Computed values

Compound & Case & Theory & Shortest nonbonded distance from adsorbate H to surface Si [Å] & Largest change in Zr-N bond length on adsorption [Å] \\
\hline
Zr(NMe2)4 adsorbed on Si(110), with one H on each top Si atom & intact molecule, surface coverage 0.80 nm^-2 & r²SCAN+rVV10 & 2.91 & 0.011 \\